Simulation summary

[TASK] an O vacancy with added F near the interface of amorphous Al2O3 on amorphous SiO2, 2.6 Å into the amorphous Al2O3 from interface 1 (remark: one site in one model; a metastable level in HSE06; the same calculation in HSE06 missed its lab check): transition level above valence band of amorphous Al2O3 (+1/0) = 4.74 eV